Hf3CN2 in P-3m1, no. 164, under uniaxial strain of +2% in the [0001] direction; DFT-LDA; lattice constant a 3.173 Å; lattice constant c 7.942 Å; density 13.80 g/cm³; mean distance to the nearest neighbour 2.244 Å; shortest distance from N to its first shell of neighbours 2.238 Å; longest distance from N to its first shell of neighbours 2.292 Å
NbReS4, freestanding sheet, isotropic in-plane strain of +4.8%; r2SCAN meta-GGA; electron affinity 5.17 eV
Fe2PtPdNi8 in Pm, no. 6; SevenNet-l3i5 (machine-learned potential); lowest optical phonon at the zone centre (negative if imaginary) 74.81 cm⁻¹
SiSeH2 in P4/mmm, no. 123, using the SiTeH2 cell parameters; rev-vdW-DF2; lowest optical phonon at the zone centre (negative if imaginary) -285.8 cm⁻¹